Calculated properties

## clean rutile TiO2(110) slab, ordered monolayer of the amine C12H27N (R-NH2 → RNH2*, R = dodecyl)
BEEF-vdW on rev-vdW-DF2 geometries results
remark: not checked against measurements; sensitive to the slab's thickness; a small difference, which magnifies errors; at one density or more, not every molecule is bonded to the surface
ΔE per added molecule (3.49 → 5.23 molecules/nm², ΔE < 0 favorable): -1.7 eV

## MgCl2(10-14), ligand transfer Cl* + Zn(C2H5)2 → C2H5* + ZnCl(C2H5), which hands C2H5 to a top Mg atom (originally bonded to 5 Cl), 1.56 nm² cell
rev-vdW-DF2//r2SCAN+rVV10 results
remark: not checked against measurements
E_ads of the reactant prior to reaction (more negative = stronger binding): -0.49 eV
ΔE_rxn (separated reactants → adsorbed products, before desorption): 0.66 eV
reaction energy from the separated reactants to the separated products, in the surface's lowest form found: 1.00 eV

## the reactant complex of the gas-phase abstraction Mo((CH3)3CN)2(N(CH3)2)2 + CH3 → Mo(CH3C(CH2)(CH3)N)((CH3)3CN)(N(CH3)2)2 + CH4, doublet
ωB97X-D3(BJ) results
C-H bond length (bond that breaks during the reaction): 1.10 Å
C–H Mayer BO (bond cleaved in the reaction): 0.95
r(C–H) for the bond made in the reaction: 2.81 Å
Mayer bond order (MBO) of the C–H bond created during the reaction: 0.02

## Si4O5N2 on Si(001), Si atom (bonded to 1 N at 1.87 Å and 3 Si at 2.42 to 2.45 Å; bonded to the added N; 1.8 Å into the Si from the interface) at a Si dangling bond (backed by three Si, a centre of the Pb family) with N in place of the Si (charge 0; 0.8 Å into the Si from the interface) in a stack
r2SCAN ΔSCF on HSE06 geometries results
remark: atoms' shifts narrowly missed their lab check; one small model of the interface; the frozen core made Si's shifts 12% too large in test molecules
XPS binding-energy shift of Si 2p from the same atom's defect-free value: 1.08 eV

## C diffusion along the Σ27 (115)[1-10] symmetric tilt grain boundary in fcc Cu
RPBE results
remark: the same calculation in r2SCAN missed its lab check
energy difference between substitutional C and the most stable state of C there: 0.73 eV
excess energy of C on an interstitial site over the most favorable C configuration there: 0.00 eV

## Si0.5Ge0.5(100)-2×1 with one H saturating the dangling bond of each dimer atom, etch step (*Ge)(*Si)(*SiH)GeF + HF(g) + H2O(g) → (*Ge)(*SiH)GeF2 + *SiH + H2O(g) (HF breaking the Ge-Si back bond, with H2O as the proton's relay), Ge site, starting neighbours F 1.77 Å, Si 2.40 Å, Si 2.47 Å, Ge 2.44 Å, the 2.40 Å bond breaks, 1.22 nm² surface cell
r2SCAN+rVV10 results
remark: its k-points omit Γ, so the gap may be too wide; one random arrangement of the alloy
vacuum-aligned HOMO level of the starting slab: -5.37 eV
E_LUMO (slab, before reaction, vs. vacuum): -3.73 eV
slab HOMO energy vs. vacuum after reaction, with any gas-phase product removed: -5.64 eV

## a-InGaO (In:Ga = 1:5), O atom (neighbours Ga at 1.79 Å (which has 4 O), In at 2.00 Å (4 O); 2.5 Å from the defect) at an O vacancy (charge +2; the missing O was bonded to 4 Ga; nearest metals Ga at 2.2 Å, Ga at 2.3 Å, Ga at 3.1 Å, Ga at 3.1 Å and Ga at 3.1 Å), 1 eV line broadening, absolute energy scale set by the measured peak of ZnO
LAK with a full core hole on r2SCAN geometries results
remark: such values missed their lab check; a learned potential made the glass; includes a lasting rearrangement of the glass
O K-edge onset energy (σ = 0.25 Mb): 529.85 eV
centroid energy of the O K-edge absorption spectrum between 528 and 548 eV: 537.95 eV
O K-edge XANES peak energy (peak 1 of 4): 530.4 eV
hν at the 2nd of 4 O K-edge absorption maxima: 532.7 eV
energy position of peak 3 of 4 in the O K-edge absorption spectrum: 535.3 eV
O K-edge XAS peak position (4th of 4 peaks): 539.2 eV

## gallium nitride, Li–Al complex (Li_Ga–Al_Ga), overall spin moment 3 μB when the defect charge is +1, 2 μB when it is 0
DD-r2SCAN results
remark: the same atoms are lower as another defect; the spin is unsure; the carrier changes its orbital on the way; from an extrapolated curve; such barriers missed their lab check, and real ones can be far lower
classical barrier for hole capture at charge state 0 (configuration-coordinate diagram): 0.04 eV
ΔEb for h⁺ capture (Marcus), initial charge state 0: 0.04 eV

## gaseous Ru((CH3)3CNH)F4
PBE0-D3(BJ)//ωB97X-D3(BJ) results
energy of the quartet relative to the doublet: 25.7 kJ/mol

## α-In2Se3-type monolayer of In2SSe2 (Se-In-S-In-Se from the bottom), polar starting point (bottom metal in tetrahedra, top metal in octahedra), relaxed
r2SCAN+rVV10 results
remark: not checked against measurements
thickness between the outermost atomic planes: 6.56 Å
middle-anion height above the mean metal plane: 0.399 Å
P_2D (out of plane, positive upward): -13.33 pC/m
vacuum-to-vacuum electrostatic potential step (top minus bottom): -1.506 V

## AlN(10-10), with one OH on each top Al and one H on each top N, etch step *Al + *OH + HF(g) + HF(g) → *Al-F + HF(g) + H2O(g) (HF turning OH into H2O, with a second HF as the proton's relay), 0.93 nm² cell
rev-vdW-DF2//r2SCAN+rVV10 results
remark: not checked against measurements; the surface is metastable, as it has a lower form
total adsorption energy of the two co-adsorbed reactants (negative for exothermic adsorption): -1.47 eV
overall reaction energy (isolated reactants to isolated products): -0.40 eV
reaction energy from separated reactants to separated products at the most favorable site found: -0.40 eV
ΔE (separated reactants → adsorbed products): -1.30 eV
product desorption energy (total for both gas molecules): 0.90 eV

## non-crystalline In–Ga–Zn oxide with [In]:[Ga]:[Zn] = 10:1:1, In atom (neighbours O at 2.03, 2.08, 2.10 and 2.12 Å; nearest metal In at 3.22 Å; 2.25 Å from the defect) at an O vacancy (charge +2; the missing O was bonded to 4 In; nearest metals In at 2.2 Å, In at 2.4 Å, In at 2.7 Å, In at 2.8 Å and In at 3.5 Å)
r2SCAN ΔSCF results
remark: not checked against measurements; a learned potential made the glass; without the cell's charged background, about 0.2 eV higher per unit of positive charge
In 3d core-level binding energy shift relative to the In average in the defect-free film: 0.69 eV

## initially bare Al(100), after adsorbing 12.6 N per nm², 1.27 nm² cell
r2SCAN+rVV10 results
remark: a rebuilt layer, which a real surface needn't reach; from a provisional projection
⟨ICOHP⟩ of intact Al–Al back bonds prior to surface modification (lifted surface Al bearing 3 added N): -2.58 eV
mean ICOHP of unbroken backbonds to Al after surface modification (lifted surface Al bound to 3 of the added N atoms): -0.41 eV

## methylated silica glass (SiCOH) with equal numbers of methyl groups and Si atoms (simulation cell Si22C22O33H66), reaction Si-CH3 + H2S → Si-SH + CH4 of one molecule with one Si-CH3 bond, at one 1.85 Å bond picked for a low product, with the attacked Si bonded to 2 O and 2 C, and the leaving C to 3 H and 1 Si at angles of 111°, 111° and 112° to the bond, in the product
r2SCAN+rVV10 results
remark: the glass is a bond-switching model
Bader charge on the attacked Si atom: 3.01 e
net Bader charge on the reacting molecule's S: -0.72 e

## monoclinic ZrO2 (P21/c), Ga on Zr's site next to Ga on Zr's site, charge -2, atom: O with 1 Ga at 1.96 Å and 2 Zr at 2.14 to 2.17 Å, 2.0 Å from the defect
HSE06 ΔSCF on r2SCAN geometries results
remark: such values missed their lab check
ΔEB(O 1s) relative to the same site in the perfect lattice: -0.87 eV
ΔEB(O 1s) relative to the perfect-crystal O site average: -0.62 eV

## one Cl atom on free-standing monolayer h-BN with a six-atom pore (one ring) whose 6 edge atoms are each terminated by one H
HSE06-D3(BJ) on r2SCAN+rVV10 geometries results
remark: barely checked against measurements
energy released on binding the free atom at its most stable site: 0.51 eV
deepest-site binding energy relative to ½ Cl2 (negative if favourable): 0.80 eV
energy of the most stable site referenced to the pristine-sheet adatom: -0.01 eV